Simulation summary

## TiZr2Al (space group I4/mmm)
DFT-PBEsol results
resistivity times mean free path, ρλ (mean over directions): 11.18 10⁻¹⁶ Ω m²
resistivity times mean free path, ρλ (in the basal plane): 9.209 10⁻¹⁶ Ω m²
resistivity times mean free path, ρλ (along c): 19.50 10⁻¹⁶ Ω m²
Poisson's ratio (Hill average): 0.282
longitudinal speed of sound in a polycrystal: 5.698 km/s
transverse speed of sound in a polycrystal: 3.141 km/s

## AlAuPd$_{2}$ (space group P4/mmm)
DFT-PBEsol results
resistivity times mean free path, ρλ (mean over directions): 10.65 10⁻¹⁶ Ω m²
resistivity times mean free path, ρλ (in the basal plane): 11.48 10⁻¹⁶ Ω m²
resistivity times mean free path, ρλ (along c): 9.299 10⁻¹⁶ Ω m²
Poisson's ratio (Hill average): 0.364
longitudinal speed of sound in a polycrystal: 4.519 km/s
transverse speed of sound in a polycrystal: 2.087 km/s

## RuLaAs$_{2}$ (space group R$\bar{3}$m)
DFT-r2SCAN results
resistivity times mean free path, ρλ (mean over directions): 14.81 10⁻¹⁶ Ω m²
resistivity times mean free path, ρλ (in the basal plane): 13.88 10⁻¹⁶ Ω m²
resistivity times mean free path, ρλ (along c): 17.10 10⁻¹⁶ Ω m²
Poisson's ratio (Hill average): 0.346
longitudinal speed of sound in a polycrystal: 4.527 km/s
transverse speed of sound in a polycrystal: 2.194 km/s

## CuMo$_{2}$Nb (space group P4/mmm)
DFT-PBEsol results
resistivity times mean free path, ρλ (mean over directions): 6.926 10⁻¹⁶ Ω m²
resistivity times mean free path, ρλ (in the basal plane): 6.956 10⁻¹⁶ Ω m²
resistivity times mean free path, ρλ (along c): 6.867 10⁻¹⁶ Ω m²
Poisson's ratio (Hill average): 0.416